crystal	space group	system	method	mean distance from Ag to its 3 nearest neighbours [Å]	mean distance from Li to its 3 nearest neighbours [Å]
LiAgF	C2/m	2 + 2 superlattice	DFT (PBEsol)	2.700	1.872